rhombohedral Co$_3$PtAl$_4$ in R3, rhombohedral; PET-OMat-S (machine-learned potential); transverse speed of sound in a polycrystal: 3.032 km/s; elastic Debye temperature: 430.7 K